Simulation summary

r²SCAN gives a fluorine–fluorine defect pair (F_i–F_i) in InGaZnO4 (P2/m) (q = -2 defect on the O lattice site having 2 Ga at d = 1.90 Å and 2 Zn at d = 1.99–2.34 Å, Ga/Zn row-ordered model) a Q_Zn (Bader, single atom at r = 3.7 Å from the defect centre) of 1.38 e and a Q_Zn (Bader, single atom at r = 3.8 Å from the defect centre) of 1.36 e.